Relaxed structures from a DFT study of interstitial Si near the interface of SiO2 on Si3N4

They can include metastable forms and reference structures, such as a clean host or a free molecule. Learned potentials proposed many of the starting structures, and made any amorphous part.

A periodic cell (H11N81O75Si98, charge +3, net moment 1 μB), relaxed in r2SCAN:
265
Lattice="11.3 0 0 0 11.3 0 0.0291 0.0511 25.4063" pbc="T T T"
O 6.315 10.1 0.109
Si 6.896 8.584 0.21
N 1.81 6.403 0.291
Si 3.242 9.69 0.27
O 10.531 10.561 0.322
O 9.004 5.876 0.413
N 10.749 7.837 0.435
Si 9.681 2.203 0.654
O 5.012 5.892 0.783
N 4.212 8.32 0.778
N 1.702 9.229 0.84
O 11.14 2.894 0.875
Si 1.208 1.969 1.057
Si 6.135 4.766 1.067
N 3.795 11.107 1.069
N 8.345 3.05 1.243
Si 3.511 3.791 1.333
Si 5.528 10.874 1.253
Si 10.046 6.596 1.408
N 6.287 1 1.599
O 2.578 2.519 1.729
N 5.119 3.48 1.733
N 9.303 0.841 1.849
N 6.658 7.935 1.811
Si 1.57 6.106 1.924
Si 10.656 11.093 1.875
Si 7.799 1.552 2.033
N 11.241 5.495 1.994
N 0.689 0.87 2.236
N 2.762 4.953 2.324
Si 5.051 8.379 2.335
N 7.133 5.244 2.419
Si 1.339 9.172 2.541
Si 5.553 2.119 2.717
Si 8.063 3.85 2.73
N 5.226 10.014 2.78
Si 7.424 6.886 2.907
N 9.173 7.075 2.921
H 10.306 9.018 2.892
N 11.015 9.744 2.858
Si 3.784 10.989 2.871
N 1.519 7.525 3.028
N 7.125 2.509 3.381
Si 11.003 4.641 3.446
H 3.724 6.777 3.417
N 2.4 10.169 3.504
N 4.34 1.237 3.64
N 9.488 3.901 3.7
N 4.448 7.439 3.659
H 9.705 1.53 3.809
Si 0.715 1.723 3.82
N 0.888 3.452 3.752
Si 2.408 4.247 3.834
N 10.458 1.371 4.46
N 11.197 6.027 4.649
Si 9.715 6.78 4.55
N 6.881 7.226 4.585
N 2.444 5.678 4.715
Si 1.39 6.941 4.676
N 1.964 1.164 4.892
N 3.452 3.533 4.989
Si 3.538 1.869 5.087
Si 5.259 7.162 5.138
Si 1.893 10.738 5.068
H 7.397 2.407 5.181
N 8.57 5.549 5.291
Si 9.045 3.91 5.38
N 0.329 10.458 5.674
Si 10.281 0.361 5.762
N 8.023 2.696 5.948
N 9.273 7.832 5.858
Si 3.307 4.997 5.954
Si 7.826 6.868 5.983
N 4.862 5.678 6.053
H 10.915 4.932 6.243
N 1.875 7.749 6.155
N 3.069 10.196 6.242
N 8.91 10.751 6.267
N 5.088 8.298 6.485
H 5.546 10.698 6.479
N 10.197 4.287 6.578
N 4.171 1.576 6.693
Si 3.372 8.567 6.734
Si 9.302 9.162 6.887
Si 4.265 11.18 6.987
N 10.737 0.933 7.288
N 2.266 5.237 7.359
N 7.002 6.596 7.429
Si 0.377 10.727 7.366
Si 7.431 2.542 7.546
Si 5.772 5.32 7.474
N 6.037 3.598 7.668
Si 1.822 6.874 7.697
N 7.703 9.224 7.749
Si 7.981 10.964 7.749
Si 6.332 8.197 7.798
N 6.786 0.931 7.93
N 10.753 9.387 7.939
Si 4.631 2.613 8.079
N 1.628 0.315 8.172
N 0.532 3.266 8.25
Si 10.204 3.887 8.234
N 3.163 7.771 8.285
Si 0.509 1.589 8.387
N 8.896 2.801 8.496
Si 1.924 4.156 8.621
N 4.202 10.917 8.726
N 3.203 3.135 8.875
N 4.872 5.605 8.895
N 0.576 7.058 8.907
Si 5.644 0.472 9.23
N 8.875 11.257 9.203
Si 0.216 8.702 9.279
Si 4.269 7.107 9.424
N 5.614 8.212 9.393
N 10.157 5.001 9.522
Si 2.586 11.049 9.452
Si 9.388 1.566 9.595
N 5.072 1.953 9.725
H 5.267 5.077 9.668
N 1.661 9.642 9.883
N 11.083 1.402 9.972
H 9.294 5.012 10.047
N 1.654 4.934 10.147
Si 0.194 5.861 10.152
N 6.451 10.758 10.306
Si 3.547 2.409 10.426
Si 5.854 9.223 10.714
Si 8.038 11.281 10.686
N 2.441 1.053 10.761
N 10.825 8.812 10.854
N 8.418 1.675 10.991
N 3.796 6.673 11.046
H 8.695 7.19 11.004
Si 2.869 5.176 11.325
Si 0.592 0.989 11.399
Si 1.074 9.339 11.454
N 3.638 3.636 11.688
Si 9.876 7.676 11.728
N 4.347 9.351 11.656
N 11.085 6.392 11.774
O 6.887 8.836 11.932
Si 3.67 7.843 12.315
N 0.829 10.786 12.294
N 8.562 10.877 12.299
Si 8.996 1.296 12.534
N 1.95 8.201 12.459
N 10.713 1.718 12.619
O 2.157 5.597 12.74
Si 4.414 10.612 12.743
O 5.493 5.033 12.904
Si 1.042 6.756 12.884
Si 7.275 10.028 12.998
N 5.91 11.215 13.077
Si 4.467 3.791 13.235
N 9.501 8.335 13.279
H 10.071 9.155 13.462
O 7.909 1.781 13.679
O 5.289 2.459 13.686
O 3.169 10.892 13.652
N 4.676 7.496 13.799
Si 1.524 10.807 13.829
Si 5.927 6.227 13.914
O 7.429 6.863 13.855
Si 6.381 1.327 14.018
Si 0.101 2.107 14.113
O 0.96 3.471 14.203
O 0.592 6.997 14.427
O 1.186 0.929 14.47
O 3.48 4.183 14.489
Si 8.352 8.04 14.513
N 7.323 9.478 14.631
O 1.129 9.618 14.847
O 10.253 2.065 15.232
Si 2.116 3.828 15.309
O 6.05 5.389 15.301
Si 1.263 8.083 15.428
Si 4.359 8.13 15.423
O 6.337 0.651 15.512
O 2.823 7.76 15.635
N 4.598 9.833 15.821
Si 6.308 10.317 15.777
O 9.082 7.819 15.933
O 2.48 2.492 16.14
O 1.445 4.852 16.402
O 5.351 7.45 16.523
Si 10.476 1.857 16.821
Si 6.175 6.06 16.761
O 0.653 8.007 16.91
Si 3.497 10.642 16.925
O 0.44 0.842 17.032
Si 2.03 1.184 16.952
O 10.242 5.682 16.95
Si 9.179 6.854 17.253
O 6.756 10.042 17.317
O 9.042 1.37 17.355
O 7.655 6.298 17.355
O 10.919 3.238 17.495
Si 0.168 4.756 17.458
O 5.465 5.04 17.747
O 2.513 9.667 17.738
Si 1.254 8.759 18.234
O 4.933 2.668 18.327
O 4.56 11.315 18.294
O 2.48 1.494 18.497
O 7.494 3.281 18.455
Si 8.161 1.808 18.635
O 9.605 7.571 18.646
Si 6.165 10.757 18.63
Si 5.989 3.858 18.698
O 11.27 9.576 18.8
O 6.889 0.841 18.861
Si 3.992 1.576 18.997
O 0.532 5.101 18.989
O 1.904 7.765 19.302
Si 10.017 8.848 19.571
O 8.623 9.652 19.792
O 9.116 1.548 19.885
O 6.1 9.886 19.971
O 5.921 4.48 20.173
O 3.906 6.31 20.296
O 3.99 1.836 20.572
O 1.901 3.559 20.596
Si 0.772 4.74 20.56
Si 2.537 7.118 20.647
Si 7.444 9.794 20.927
Si 4.955 5.376 21.123
O 10.595 8.673 21.08
O 1.424 6.081 21.219
O 10.691 4.305 21.33
Si 9.008 0.932 21.383
Si 3.178 2.989 21.429
O 7.714 11.248 21.616
O 10.301 11.306 21.64
O 2.915 8.283 21.715
O 4.108 4.23 21.904
O 5.871 6.32 22.037
O 7.298 8.57 21.961
Si 10.898 9.893 22.145
O 8.95 2.295 22.246
O 1.19 10.168 22.299
Si 10.086 3.415 22.579
O 2.665 2.226 22.728
Si 6.864 7.276 22.878
Si 2.235 9.105 22.929
O 11.321 2.521 23.092
O 8.174 6.415 23.299
O 10.186 9.417 23.506
Si 1.489 2.781 23.67
O 1.545 4.463 23.691
O 9.429 4.266 23.796
O 1.286 8.083 23.761
O 3.71 6.454 23.965
O 3.262 9.747 24.022
N 6.145 7.721 24.37
Si 8.382 5.302 24.471
Si 2.57 5.41 24.542
H 9.558 1.701 24.723
O 1.642 1.777 24.934
O 6.947 4.724 25.018
Si 4.722 7.112 25.097
Si 9.99 9.237 25.089
O 3.398 4.169 25.187
O 8.47 8.855 25.342
Si 1.1 7.938 25.352

A periodic cell (H11N81O75Si98, charge +3, net moment 1 μB), relaxed in r2SCAN:
265
Lattice="11.3 0 0 0 11.3 0 0.0291 0.0511 25.4063" pbc="T T T"
O 6.293 10.124 0.128
Si 6.866 8.61 0.243
N 1.789 6.456 0.314
Si 3.211 9.725 0.308
O 10.501 10.579 0.303
O 8.978 5.907 0.388
N 10.713 7.857 0.421
Si 9.648 2.232 0.658
O 4.976 5.915 0.795
N 4.181 8.354 0.815
O 11.097 2.934 0.901
N 1.668 9.261 0.86
Si 1.165 2.001 1.051
Si 6.108 4.791 1.074
N 3.771 11.138 1.086
N 8.308 3.075 1.237
Si 3.479 3.815 1.317
Si 5.503 10.9 1.271
Si 10.018 6.609 1.408
N 6.258 1.03 1.591
O 2.557 2.528 1.682
N 5.088 3.503 1.719
N 9.272 0.86 1.827
N 6.636 7.956 1.837
Si 1.543 6.129 1.944
Si 10.629 11.11 1.864
Si 7.77 1.576 2.031
N 11.216 5.508 1.987
N 0.667 0.88 2.217
N 2.725 4.959 2.323
N 7.112 5.263 2.419
Si 5.031 8.407 2.375
Si 1.31 9.187 2.564
Si 5.521 2.144 2.713
Si 8.04 3.866 2.737
N 10.983 9.762 2.848
N 5.209 10.045 2.796
Si 7.407 6.899 2.932
N 9.157 7.074 2.928
H 10.269 9.045 2.932
Si 3.76 11.012 2.884
N 1.495 7.538 3.054
N 7.094 2.531 3.378
Si 10.99 4.629 3.436
H 3.694 6.823 3.47
N 2.384 10.177 3.505
N 4.313 1.257 3.633
N 0.878 3.437 3.741
N 9.476 3.885 3.695
N 4.442 7.463 3.699
Si 0.705 1.705 3.826
Si 2.394 4.243 3.84
H 9.685 1.543 3.854
N 10.456 1.326 4.465
N 11.191 6.002 4.644
Si 9.703 6.749 4.56
N 6.879 7.231 4.609
N 2.446 5.672 4.721
Si 1.38 6.927 4.705
N 1.951 1.145 4.902
N 3.439 3.52 4.987
Si 3.525 1.857 5.1
Si 1.895 10.715 5.088
H 7.392 2.387 5.186
Si 5.263 7.159 5.175
N 8.553 5.522 5.292
Si 9.043 3.888 5.387
N 0.331 10.4 5.671
Si 10.286 0.304 5.767
N 8.037 2.654 5.943
N 9.283 7.789 5.875
Si 3.316 4.977 5.957
N 4.876 5.649 6.049
Si 7.826 6.844 6.005
H 10.925 4.896 6.248
N 1.873 7.713 6.191
N 3.086 10.154 6.23
N 8.919 10.687 6.27
H 5.565 10.671 6.433
N 5.095 8.268 6.539
N 10.21 4.246 6.579
N 4.18 1.538 6.683
Si 3.375 8.533 6.772
Si 9.311 9.106 6.918
Si 4.292 11.138 6.97
N 10.747 0.869 7.289
N 2.28 5.183 7.363
Si 0.375 10.655 7.37
Si 7.449 2.486 7.547
Si 5.79 5.271 7.471
N 7.009 6.557 7.452
N 6.06 3.548 7.66
Si 1.839 6.814 7.722
Si 7.981 10.911 7.746
N 7.708 9.171 7.765
N 6.793 0.875 7.929
Si 6.335 8.152 7.873
N 10.771 9.313 7.961
Si 4.663 2.554 8.084
N 1.638 0.23 8.153
N 0.561 3.196 8.23
Si 10.232 3.823 8.233
N 3.181 7.707 8.308
Si 0.532 1.517 8.384
N 8.919 2.742 8.483
Si 1.954 4.085 8.619
N 4.222 10.854 8.705
N 3.242 3.085 8.874
N 4.894 5.55 8.885
N 0.601 6.977 8.933
Si 5.66 0.389 9.249
N 8.891 11.198 9.181
Si 0.255 8.628 9.301
Si 4.29 7.038 9.448
Si 2.605 10.983 9.438
N 10.197 4.915 9.539
N 5.611 8.171 9.481
Si 9.407 1.501 9.578
N 5.091 1.879 9.716
H 5.279 5.007 9.652
N 1.709 9.563 9.883
N 11.097 1.329 9.958
H 9.333 4.926 10.062
N 1.689 4.832 10.16
Si 0.24 5.766 10.177
N 6.472 10.677 10.32
Si 3.562 2.315 10.417
N 2.417 1.008 10.688
Si 8.064 11.211 10.668
N 10.9 8.713 10.886
Si 5.869 9.165 10.853
N 8.439 1.616 10.973
N 3.829 6.536 11.045
H 8.782 7.079 11.022
Si 2.909 5.047 11.346
Si 0.659 0.904 11.36
Si 1.16 9.246 11.472
N 3.662 3.505 11.711
Si 9.964 7.563 11.745
N 11.155 6.271 11.813
O 7.048 8.766 11.939
N 4.475 9.211 11.949
N 8.719 10.796 12.231
Si 3.742 7.681 12.327
N 0.923 10.713 12.283
N 2.016 8.061 12.45
Si 9.084 1.216 12.481
N 10.787 1.643 12.592
O 2.216 5.44 12.781
O 5.599 4.784 12.932
Si 1.126 6.631 12.915
Si 7.458 9.97 12.987
N 6.097 11.09 13.078
Si 4.527 3.575 13.241
N 9.637 8.177 13.313
Si 4.618 10.28 13.344
H 10.166 9.03 13.476
O 5.397 2.28 13.627
O 3.251 11.117 13.584
O 8.048 1.689 13.671
N 4.655 7.11 13.776
Si 1.67 10.781 13.796
Si 6.008 6.004 13.908
O 7.462 6.776 13.888
Si 6.522 1.199 13.966
Si 0.108 1.945 14.123
O 1.129 3.188 14.222
O 0.795 6.878 14.506
Si 8.442 7.945 14.506
O 0.973 0.661 14.625
O 3.59 3.799 14.608
N 7.614 9.459 14.633
O 1.408 9.502 14.745
N 4.866 9.622 15.005
O 10.246 2.152 15.217
O 6.171 5.22 15.331
Si 4.513 7.962 15.26
Si 2.222 3.422 15.396
Si 1.472 8.039 15.407
O 6.441 0.58 15.494
Si 6.397 10.235 15.605
O 3.006 7.73 15.815
O 9.112 7.742 15.965
O 2.387 1.992 16.278
O 5.58 7.449 16.392
O 1.549 4.48 16.469
Si 6.281 6.009 16.727
Si 10.248 1.959 16.801
O 10.41 5.715 16.868
O 0.745 8.198 16.859
O 0.067 0.839 17.247
O 8.759 1.565 17.215
Si 9.25 6.773 17.247
Si 1.641 1.015 17.331
O 6.444 10.017 17.254
Si 0.217 4.679 17.425
O 7.758 6.138 17.382
O 10.754 3.265 17.573
O 2.044 10.517 17.566
O 5.401 5.15 17.74
Si 3.665 9.896 17.773
Si 1.031 9.105 18.139
O 4.732 2.762 18.309
O 4.404 0.075 18.516
Si 8.003 1.893 18.594
O 7.312 3.352 18.56
Si 6.075 10.793 18.612
O 2.297 1.473 18.729
Si 5.809 3.948 18.713
O 9.647 7.513 18.659
O 10.99 9.728 18.714
O 6.766 0.886 18.791
O 0.576 5.144 18.916
Si 3.855 1.684 19.088
O 2.008 8.37 19.214
Si 9.894 8.837 19.571
O 9.045 1.533 19.752
O 8.487 9.587 19.783
O 6.023 9.938 19.969
O 5.704 4.593 20.172
O 3.814 6.544 20.216
Si 0.736 4.934 20.515
Si 2.483 7.42 20.541
O 3.954 2.06 20.632
O 1.869 3.772 20.648
Si 7.357 9.858 20.94
O 1.302 6.402 20.984
O 10.584 8.752 21.035
Si 4.824 5.589 21.098
Si 8.968 1.009 21.293
O 10.665 4.499 21.298
Si 3.132 3.202 21.493
O 7.662 11.341 21.542
O 10.236 0.059 21.589
O 2.874 8.471 21.704
O 3.983 4.498 21.961
O 5.787 6.516 21.97
O 7.238 8.696 22.033
O 8.943 2.413 22.084
Si 10.834 9.96 22.141
O 1.116 10.261 22.339
Si 10.052 3.536 22.502
O 2.641 2.385 22.761
Si 6.799 7.367 22.9
O 11.286 2.635 23.001
Si 2.18 9.212 22.97
O 8.092 6.461 23.273
O 10.114 9.453 23.481
Si 1.418 2.89 23.673
O 9.363 4.329 23.733
O 1.472 4.575 23.697
O 1.259 8.145 23.771
O 3.673 6.524 23.982
O 3.222 9.822 24.054
N 6.1 7.759 24.402
Si 8.329 5.353 24.453
Si 2.535 5.476 24.558
H 9.554 1.763 24.706
O 1.537 1.842 24.901
O 6.906 4.763 25.012
Si 4.682 7.152 25.134
Si 9.951 9.256 25.079
O 3.347 4.211 25.171
O 8.434 8.867 25.333
Si 1.069 7.98 25.369

A periodic cell (H11N81O75Si98, charge +3, net moment 1 μB), relaxed in r2SCAN:
265
Lattice="11.3 0 0 0 11.3 0 0.0291 0.0511 25.4063" pbc="T T T"
O 6.303 10.122 0.126
Si 6.881 8.606 0.216
N 1.797 6.433 0.315
Si 3.222 9.711 0.287
O 10.504 10.572 0.333
O 9.003 5.856 0.43
N 10.726 7.853 0.438
Si 9.653 2.222 0.662
O 4.982 5.924 0.808
N 4.197 8.345 0.794
O 11.103 2.925 0.9
N 1.681 9.251 0.86
Si 1.172 1.997 1.066
Si 6.101 4.796 1.088
N 3.771 11.13 1.081
N 8.316 3.067 1.249
Si 3.481 3.812 1.341
Si 5.505 10.897 1.262
Si 10.028 6.61 1.416
N 6.26 1.026 1.601
O 2.546 2.541 1.735
N 5.089 3.506 1.746
N 6.645 7.962 1.827
N 9.276 0.858 1.862
Si 1.553 6.132 1.944
Si 10.627 11.109 1.883
Si 7.774 1.571 2.04
N 11.226 5.52 2.011
N 0.657 0.892 2.246
N 2.739 4.973 2.34
Si 5.035 8.406 2.348
N 7.106 5.268 2.438
Si 1.316 9.195 2.558
Si 5.526 2.143 2.718
Si 8.037 3.87 2.734
N 5.205 10.042 2.792
Si 7.404 6.91 2.925
N 9.153 7.09 2.94
H 10.286 9.038 2.908
N 10.992 9.767 2.879
Si 3.758 11.011 2.876
N 1.495 7.549 3.051
N 7.097 2.53 3.386
Si 10.98 4.66 3.455
H 3.705 6.818 3.455
N 2.377 10.193 3.523
N 4.31 1.261 3.635
N 9.462 3.925 3.706
N 4.432 7.482 3.686
Si 0.683 1.736 3.833
N 0.86 3.467 3.767
Si 2.379 4.266 3.844
H 9.669 1.534 3.877
N 10.442 1.369 4.505
Si 9.69 6.795 4.572
N 6.868 7.259 4.614
N 2.409 5.693 4.729
N 11.168 6.038 4.668
Si 1.358 6.957 4.694
N 1.938 1.183 4.901
N 3.433 3.557 4.995
Si 3.509 1.892 5.072
H 7.414 2.396 5.136
Si 1.871 10.758 5.089
Si 5.242 7.213 5.166
N 8.536 5.566 5.32
Si 9.025 3.924 5.382
N 0.329 10.485 5.744
Si 10.28 0.371 5.824
N 8.027 2.679 5.92
N 9.268 7.838 5.902
Si 3.28 5.016 5.962
Si 7.807 6.897 6.017
N 4.821 5.729 6.062
N 1.844 7.751 6.18
H 10.904 4.918 6.256
N 3.027 10.208 6.275
H 5.543 10.739 6.295
N 8.921 10.738 6.32
N 5.072 8.337 6.533
N 10.181 4.274 6.581
N 4.154 1.58 6.66
Si 3.341 8.575 6.762
Si 9.314 9.156 6.949
Si 4.297 11.179 6.91
N 10.713 0.926 7.368
N 2.234 5.216 7.38
Si 0.379 10.749 7.441
Si 7.385 2.54 7.492
Si 5.751 5.34 7.458
N 6.976 6.621 7.462
N 6.004 3.617 7.566
Si 1.796 6.861 7.714
N 7.701 9.226 7.813
Si 7.984 10.964 7.784
N 6.776 0.908 7.873
Si 6.308 8.221 7.874
Si 4.616 2.628 8.011
N 10.768 9.397 8.01
Si 10.164 3.885 8.238
N 0.482 3.242 8.303
N 3.143 7.751 8.291
N 1.563 0.338 8.363
Si 0.406 1.582 8.535
N 8.805 2.847 8.494
Si 1.889 4.116 8.633
N 4.238 10.905 8.637
N 3.185 3.095 8.877
N 4.867 5.597 8.892
N 0.568 7.062 8.946
Si 5.644 0.471 9.188
Si 0.264 8.71 9.337
N 8.799 11.31 9.283
Si 4.245 7.093 9.428
N 10.117 5.002 9.518
N 5.555 8.233 9.479
Si 2.681 10.979 9.461
N 5.178 2.013 9.606
Si 9.178 1.667 9.669
H 5.286 5.085 9.664
H 9.203 5.219 9.891
N 1.751 9.587 9.951
N 10.883 1.542 10.103
N 1.593 4.891 10.154
Si 0.157 5.852 10.157
N 6.339 10.762 10.346
Si 3.714 2.417 10.385
Si 7.903 11.295 10.733
N 2.911 0.896 10.804
Si 5.756 9.24 10.844
N 10.836 8.872 10.904
N 8.108 1.73 11.005
N 3.735 6.621 11.013
H 8.689 7.275 10.953
Si 2.819 5.14 11.303
Si 1.064 9.404 11.519
Si 11.224 1.118 11.674
N 3.624 3.611 11.663
Si 9.856 7.723 11.726
N 11.032 6.408 11.769
N 4.327 9.28 11.925
O 6.906 8.854 11.958
N 0.798 10.985 12.157
Si 2.211 0.624 12.332
Si 3.619 7.737 12.31
N 8.454 10.98 12.366
N 1.91 8.199 12.493
Si 8.558 1.426 12.611
O 1.259 1.955 12.729
N 10.166 1.951 12.719
O 2.11 5.598 12.707
O 5.585 4.787 12.924
Si 0.992 6.76 12.878
Si 7.257 10.01 13.075
Si 4.386 3.711 13.243
N 5.877 11.104 13.19
N 9.438 8.362 13.276
Si 4.409 10.299 13.323
O 3.184 0.064 13.479
H 10.059 9.12 13.543
N 4.652 7.182 13.702
O 7.585 1.864 13.83
O 4.989 2.302 13.763
Si 11.283 2.467 13.876
Si 5.976 6.032 13.886
O 7.437 6.77 13.852
Si 6.122 1.226 14.131
O 0.629 3.888 14.245
O 3.351 4.176 14.441
O 0.549 6.968 14.433
Si 8.327 7.975 14.53
N 7.275 9.392 14.694
O 1.58 9.445 15.114
N 4.353 9.639 15.12
O 10.642 1.792 15.161
Si 1.965 3.85 15.235
O 6.083 5.261 15.314
Si 4.324 7.81 15.255
Si 1.355 7.853 15.52
O 6.052 0.531 15.615
O 2.079 2.25 15.579
O 2.872 7.301 15.676
Si 6.092 10.178 15.726
O 9.142 7.751 15.903
Si 2.695 10.253 16.024
O 5.406 7.405 16.389
O 1.528 4.739 16.522
Si 2.019 1.089 16.725
Si 6.216 6.007 16.746
Si 10.589 1.74 16.783
O 10.25 5.576 16.904
O 0.716 7.772 16.988
O 0.48 0.68 17.097
O 9.086 1.363 17.177
Si 9.233 6.789 17.232
O 7.693 6.277 17.317
O 6.15 9.824 17.279
O 10.982 3.144 17.441
Si 0.169 4.681 17.487
O 2.514 9.601 17.511
O 5.536 5.027 17.786
O 2.657 1.687 18.061
Si 1.325 8.701 18.205
O 5.041 2.652 18.414
Si 8.188 1.682 18.498
O 7.551 3.186 18.451
O 7.019 0.598 18.575
O 9.669 7.49 18.628
O 4.5 0.058 18.69
Si 6.078 3.834 18.739
O 11.319 9.498 18.75
Si 5.967 10.701 18.651
Si 3.996 1.57 18.952
O 0.443 5.1 19.008
O 2.062 7.841 19.316
Si 10.075 8.78 19.55
O 9.158 1.423 19.746
O 8.68 9.565 19.765
O 6.148 9.782 19.957
O 6.024 4.5 20.201
O 3.954 6.311 20.307
O 3.754 1.888 20.497
O 1.796 3.62 20.647
Si 0.708 4.817 20.592
Si 2.604 7.14 20.667
Si 7.486 9.745 20.878
Si 5.002 5.367 21.125
O 10.659 8.648 21.066
O 1.417 6.156 21.188
Si 9.042 0.9 21.279
Si 3.098 3.038 21.417
O 10.627 4.413 21.372
O 7.752 11.221 21.532
O 10.336 11.291 21.598
O 2.971 8.276 21.767
O 4.106 4.23 21.861
O 7.344 8.56 21.971
O 8.964 2.292 22.101
O 5.881 6.312 22.076
Si 10.923 9.883 22.126
O 1.213 10.165 22.293
Si 10.034 3.43 22.552
O 2.636 2.295 22.752
Si 6.873 7.289 22.893
Si 2.252 9.113 22.944
O 11.284 2.566 23.08
O 8.177 6.43 23.339
O 10.198 9.434 23.496
Si 1.445 2.827 23.676
O 1.502 4.511 23.715
O 9.331 4.211 23.793
O 1.288 8.102 23.779
O 3.692 6.476 23.983
O 3.257 9.771 24.045
N 6.132 7.741 24.38
Si 8.353 5.297 24.49
Si 2.546 5.441 24.559
H 9.545 1.709 24.734
O 1.587 1.815 24.939
O 6.909 4.749 25.044
Si 4.706 7.137 25.107
Si 9.975 9.252 25.076
O 3.37 4.195 25.198
O 8.453 8.871 25.327
Si 1.082 7.961 25.366
